First-principles data

Crystal & Symmetry & System & Method & Remark & a_iso(⁷³Ge) [MHz] & b(⁷³Ge) (hyperfine tensor with A∥ = a + 2b) [MHz] \\
\hline
zinc blende SiGe & F-43m, no. 216 & B–H complex (B_Ge–H_i), an ordered alloy, charge -1, spin 1/2, about C3v symmetry, nucleus: Ge with 4 Si at 2.40 to 2.41 Å, 5.87 Å from the atom with the most spin, mean of 3 alike & PBEsol on HSE06 geometries & this charge is never the stable one; probably depends on the cell's size; the isotropic part lacks core polarization & -22.1 & -0.36 \\
diamond-cubic Ge & Fd-3m, no. 227 & vacancy–vacancy complex (Vac_Ge–Vac_Ge), at the measured lattice, charge -1, spin 1/2, about Cs symmetry, nucleus: Ge with 4 Ge at 2.45 to 2.50 Å, 4.48 Å from the atom with the most spin, mean of 2 alike & HSE06 & this charge is never the stable one; may be spin-contaminated; the isotropic part lacks core polarization & -12.2 & -2.24 \\